DFT results

PbGe2F6 in C2/m by LDA (remark: without LO-TO splitting) → highest zone-center phonon frequency 508 cm⁻¹